Simulation summary

amorphous mixed oxide of indium, gallium and zinc in the atomic proportions 1:3:2, O atom (bonded to 2 In and 1 Ga; 3.83 Å from the defect) at interstitial H (charge +1; as a hydroxyl; nearest metals Ga at 2.4 Å, Zn at 2.6 Å, In at 3.0 Å, Ga at 3.1 Å and Zn at 3.3 Å) | HSE06 on r2SCAN geometries (remark: such values missed their lab check; a learned potential made the glass) | ¹⁷O quadrupolar coupling constant C_Q 5.90 MHz
clean (10-10) surface of β-Si<sub>3</sub>N<sub>4</sub>, surface N atom (bonded to 3 Si; 2.0 Å below the adsorbate-free surface's top heavy atom; one of 2 alike) beside reacted AlMe3 (split into CH3Al (on N) and 2 × CH3 (on Si)), coverage 0.76 per nm² | r2SCAN ΔSCF on r2SCAN+rVV10 geometries (remark: its lab check passed, but had no case like this; other products may be lower) | N 1s binding energy (referenced to the vacuum level of the adsorbate-free surface, calibrated to one measured line) 403.38 eV | ΔBE(N 1s) vs. the substrate peak -0.14 eV | initial-state contribution to the N 1s core-level shift relative to the substrate peak -0.01 eV | final-state (screening) contribution to the N 1s binding energy shift from the substrate line -0.13 eV
α-quartz SiO<sub>2</sub>(0001) slab carrying 9.7 geminal silanols per nm², onto which 2.8 HCl per nm² were placed, one impact of a neutral 50 eV Ar atom, incident along the normal, on a line that passes 1.88 Å from Cl 2.1 Å above the top and 0.48 Å from H 0.6 Å above the top, slab at 0 K, at the moment of the greatest force on the projectile | PBEsol on r2SCAN geometries (remark: not checked against measurements; one trajectory, not a mean) | potential energy V (zero for the slab at rest with the projectile far away) 14.23 eV
one fluorine atom on suspended defect-free graphene, at the transition state for passing through | RPBE-D3(0) on r2SCAN+rVV10 geometries (remark: bonds of the sheet break open) | net spin magnetisation 0.96 μ_B
the second intermediate in the aqueous cleavage of the Si-O bond of Si(OSi(OH)3)F2-OSi(OH)3 (a cluster model of SiO2) by water (helped by H3PO4), 3 further explicit waters, etchant at 1 mol/L, associative path; at this point: adduct | ωB97M-V/SMD//B3LYP-D4 | Si-O WBO (bond to leaving group) 0.49 | central Si atomic charge (IAO) 1.97 e | IAO atomic charge on the departing O atom -0.99 e
GaN, complex of the F interstitial and a Mg dopant on a Ga site (F<sub>i</sub>–Mg<sub>Ga</sub>), charge -1, spin 1/2, about Cs symmetry, nucleus: Ga with 4 N at 1.89 to 1.96 Å, 1.89 Å from the atom with the most spin | PBEsol on HSE06 geometries | nuclear quadrupole coupling constant (NQCC) of gallium-69 18.6 MHz | atomic spin population (Voronoi partitioning) 0.002 electrons
short-circuited Ir(111)/Hf<sub>0.5</sub>Zr<sub>0.5</sub>O<sub>2</sub>(111)/Ir(111) capacitor with the film in the ferroelectric Pca2_1 phase, 6 cation planes thick, ordered alloy, fcc Ir strained to fit the film, abrupt single-domain model, polarization counted from cubic fluorite, with 1 O removed for each outermost cation at its top interface, polarized away from the top interface | TASK on r2SCAN+rVV10 geometries (remark: not checked against measurements) | out-of-plane electric field E<sub>z</sub> inside the film (negative if antiparallel to P) 4.6 MV/cm
P occupying a lattice site of Si with additional H near the interface between a film of HfO<sub>2</sub> and its Si(001) substrate, 0.4 Å into the Si from interface 1, the upper (001) face of Si against HfO2 | r²SCAN (remark: one site in one model; the passivant doesn't stay bonded at the defect; includes a wider rearrangement of the stack; not checked against measurements) | detachment energy of hydrogen as a free atom, with the charge state staying at -1 1.06 eV
cubic RuSi (No. 221), helium trapped by the silicon vacancy, He next to 8 Ru and 6 Si, including the vacancy's formation, He taken from He gas, removed Si referred to the pure element | PBEsol on rescaled r2SCAN geometries (remark: not checked against measurements) | heat of solution without zero-point correction 2.38 eV | zero-point-corrected dissolution energy (zero-point term from r²SCAN) 2.48 eV
amorphous mixed oxide of indium, gallium and zinc in the atomic proportions 1:4:1, In atom (bonded to 6 O at 2.10 to 2.20 Å), defect-free, quenched sample 3 | LAK on r2SCAN geometries (remark: such values missed their lab check, which had only other elements; a learned potential made the glass) | C_Q(¹¹⁵In) 85 MHz
amorphous mixed oxide of indium, gallium and zinc in the atomic proportions 1:2:1, O atom (bonded to 1 Ga and 2 Zn; 2.92 Å from the defect) at an O vacancy with one H 3.5 Å away (charge -1; as H on metal; the missing O was bonded to 1 In and 2 Ga; the metals nearest to the vacant site are In at 1.5 Å, Ga at 1.7 Å, In at 2.6 Å, Ga at 2.9 Å and Ga at 3.2 Å) | r²SCAN (remark: not checked against measurements; a learned potential made the glass; metals trap two of the electrons, and in HSE06 such forms are almost never as stable as charge +1; without the cell's charged background, about 0.2 eV higher per unit of positive charge; with the core hole its sign may differ) | O 1s binding energy shift without final-state effects, relative to the O average in the defect-free film -0.27 eV | O 1s binding energy shift without final-state effects, relative to the same atom in the absence of the defect -0.03 eV
gas-phase dissociative ionization e⁻ + GaF3(NCMe) → GaF3⁺ + MeCN + 2 e⁻, NCMe: acetonitrile | CCSD(T)//ωB97X-D3(BJ) (remark: not checked against measurements) | thermodynamic threshold energy at 0 K 15.38 eV
adsorbate-free Ir (111) facet, C atom (in C9H17N2Zr; bonded to 3 H and N; one of 4 alike) of reacted ZrCp(NMe2)3 (split into C9H17N2Zr (on Ir) and C2H6N (on Ir)), coverage 0.98 per nm² | r2SCAN ΔSCF on r2SCAN+rVV10 geometries (remark: not checked against measurements; other products may be lower) | C 1s BE shift (adsorbate-free surface WF added, ref. C bonded to 3 H and N in ZrCp(NMe2)3 gas) -0.06 eV
In-Ga-O in the amorphous phase (In:Ga at. ratio 1:2), O atom (of those within 4 Å) whose 1s level changes most at an O vacancy (charge 0) | LAK with a full core hole on r2SCAN geometries (remark: such values missed their lab check; a learned potential made the glass; some sites may ionize in a larger cell; some sites include a lasting rearrangement of the glass) | ⟨E<sub>onset</sub>⟩ of O K-edge XAS over the 3 sites bound to 2 In and 2 Ga (σ = 0.25 Mb, 1 eV smearing, energy scale set by the measured ZnO peak) 531.63 eV | ⟨E<sub>onset</sub>⟩ of O K-edge XAS over the 14 sites bound to 1 In and 2 Ga (σ = 0.25 Mb, 1 eV smearing, energy scale set by the measured ZnO peak) 532.17 eV | site-averaged O K-edge XANES centroid (33 sites, range 528–548 eV, broadening 1 eV, aligned to the experimental ZnO peak) 538.63 eV | centroid energy E<sub>c</sub> of the O K-edge X-ray absorption spectrum (integration window 528–548 eV, 1 eV broadening, measured ZnO peak as energy calibrant, smallest value for 33 sites) 538.12 eV | O K-edge absorption centroid (528–548 eV, 1 eV broadening, calibrated to the measured ZnO peak, maximum over 33 sites) 539.17 eV | 1σ(E<sub>centroid</sub>) for O K-edge XAS over 33 sites 0.30 eV
Si (001) (2×1 phase, H-capped elsewhere), band of the rock of GeH3 bonded to Si (mixed with the rock of GeH3 bonded to Ge; motion of the slab's own bonds; 2 modes per cell) at the reacting site after the step Ge2H6(g) → GeH3* + GeH3* (at the two atoms of one dimer (bare Si and bare Ge)), 2.4 nm² cell | r2SCAN+rVV10 (remark: the product may have lower forms) | mean harmonic wavenumber weighted by IR intensity 473 1/cm | harmonic frequency ω of the deuterated analog (D for H) 393 1/cm
CH3CHCHC(CH3)O adsorbed on Al-terminated Ni2Al3(10-11) | RPBE//rev-vdW-DF2 (remark: the same calculation in rev-vdW-DF2 missed its lab check on binding energies) | Gibbs adsorption energy within the harmonic approximation at 200 °C and 10 Pa -0.54 eV | Gibbs adsorption energy within the harmonic approximation at 300 °C and 10 Pa -0.23 eV | Gibbs adsorption energy within the harmonic approximation at 400 °C and 10 Pa 0.06 eV
one N atom replacing one O atom in amorphous Ga-Zn oxide (Ga:Zn atomic ratio 2:1), mean over sites | r²SCAN (remark: a learned potential made the glass; not checked against measurements, and a related check on crystals missed) | reaction energy ΔE for V_O (charge 0) + ½N<sub>2</sub> → filled site (charge -1) with E<sub>F</sub> at the conduction band minimum (negative if favourable) -0.53 eV | reaction energy ΔE for V_O (charge +2) + ½N<sub>2</sub> → filled site (charge -1) with E<sub>F</sub> at the conduction band minimum (negative if favourable) -1.01 eV
α-Ga2O3 (R-3c) with Ce on 1.56% of the Ga sites (6.5×10²⁰ cm⁻³), periodic array of neutral dopants, at the undoped r2SCAN lattice, no spin-orbit coupling | TASK on r2SCAN geometries (remark: not checked against measurements; one dopant per cell can't show mixed charge states; dopant states pin the Fermi level, so the carrier count is an estimate) | ratio of free-electron concentration to dopant concentration 0.17
gas-phase reaction TaH<sub>2</sub>I<sub>3</sub> + H<sub>2</sub> → TaH<sub>3</sub>I<sub>2</sub> + HI | ωB97X-D3(BJ) | entropy of activation at 298 K and 1 bar (singlet pathway, from separated reactants) -104.6 J/(mol K) | zero-point vibrational energy contribution to the enthalpy of activation from separated reactants along the singlet path 5.4 kJ/mol
the aqueous equilibrium [Ce(H2O)8]³⁺ + C9H6NO⁻ ⇌ [Ce(C9H6NO)(H2O)6]²⁺ + 2 H2O, ligand, in any protonation state: 8-hydroxyquinolinate | PBE0-D3(BJ)/SMD//B3LYP-D4 with no outer waters (remark: the same calculation in ωB97M-V/SMD missed its lab check; the method's mean absolute error on like measurements is 10.0 log units) | log10 of the stability constant at 25 °C 14.5
gas-phase dissociative electron attachment e⁻ + Se(NHMe)(NEtMe) → Se(NHMe)⁻ + NEtMe | CCSD(T)//ωB97X-D3(BJ) (remark: not checked against measurements) | thermodynamic threshold energy at 0 K 0.52 eV
amorphous Si2N2O with 1.7 NH2, 3.4 OH and 3.4 NH per nm², etch step (*N)(*O)2Si(NH2) + HCl(g) → (*N)(*O)SiCl(NH2) + *OH (HCl breaking the Si-O back bond), at the Si that starts bonded to O at 1.63, O at 1.64, N at 1.71 and N at 1.72 Å, whose 1.63 Å bond breaks, 1.18 nm² cell | rev-vdW-DF2//r2SCAN+rVV10 (remark: not checked against measurements; its edge-sharing tetrahedra may be unusually reactive; one patch of a glass that a learned potential made; one site of one small amorphous model; the surface is metastable, as it has a lower form) | E(product) − E(separated reactants) 0.15 eV
wurtzite-phase AlN(0001) layer between two platinum (111) contacts held at the same potential, 8 cation planes thick, fcc Pt strained to fit the film, abrupt single-domain model, with 2/3 N added for each outermost cation at its top interface, polarized away from the top interface | LDA on r2SCAN+rVV10 geometries (remark: not checked against measurements; an electrode reconstructed; an electrode reconstructed in the reference capacitor; includes any change in the interface's reconstruction) | energy relative to the stoichiometric interface (N<sub>2</sub> reference at 0 K, uncorrected) 1.57 eV per N added
Zn2SnO4 (P4122) with Ta on 12.5% of the Zn sites (3.1×10²¹ cm⁻³), periodic array of neutral dopants, site beside 6 O, at the undoped r2SCAN lattice, site symmetry 1, no spin-orbit coupling | r²SCAN (remark: not checked against measurements; its carriers are neither clearly free nor bound; the conduction band edge is ill-defined) | doping-induced shift of the lowest majority-spin CBM sublevel -1.063 eV | share of spectral weight held by the lowest level resulting from the splitting of the majority-spin CBM 50 % | majority-spin energy shift due to doping of the second-lowest-lying level of the split conduction band bottom 0.846 eV | majority-spin spectral weight of the second-lowest split conduction-band-edge level 35 %